DFT results

compound, system, functional, remark, result
the aqueous cleavage of the W-O bond of WO2(OH)-OWO2OH (a cluster model of WO3) by HF, "no further explicit waters, etchant at 1 mol/L, a path on which the metal first binds the new group", LC-ωPBE-D3(BJ)/SMD//B3LYP-D4, "this method missed its lab check; includes the metal's uptake of water; the metal may hold too few waters; forms with a further bridge, which can be much lower, were left out", "Gibbs free energy of the reactant complex relative to the separated reactants at 25 °C 10.0 kJ mol⁻¹; Gibbs free energy of the first transition state (W-F bond formation and H transfer) relative to the separated reactants at 25 °C 21.8 kJ mol⁻¹; Gibbs free energy of the intermediate (bond intact, new non-water ligand on the metal) relative to the separated reactants at 25 °C -34.5 kJ mol⁻¹; G_rel(TS2) at 25 °C (W–O bond rupture, isolated reactants = 0) 12.0 kJ mol⁻¹; free energy of the product complex with respect to the isolated reactants at 25 °C 4.6 kJ mol⁻¹"
the aqueous cleavage of the Si-P bond of SiH2(OH)-PH2 (a cluster model of phosphorus-doped silicon) by NH2O⁻, "3 further explicit waters, etchant at 1 mol/L, associative path", PBE0-D3(BJ)/SMD//B3LYP-D4, this method missed its lab check, "Gibbs free energy of the reactant complex relative to the separated reactants at 25 °C -20.8 kJ mol⁻¹; free energy of the Si–O bond-forming transition state TS1 relative to the isolated reactants at 25 °C 14.4 kJ mol⁻¹; Gibbs free energy of the first intermediate (adduct) relative to the separated reactants at 25 °C -8.6 kJ mol⁻¹; G_rel(TS2) at 25 °C (Si–P bond rupture, isolated reactants = 0) 6.6 kJ mol⁻¹; Gibbs free energy of the second intermediate (bond cleaved, new group on the central atom) relative to the separated reactants at 25 °C -15.0 kJ mol⁻¹; relative Gibbs energy of the third transition state (hydrogen transfer, 25 °C, separated reactants = 0) -16.3 kJ mol⁻¹"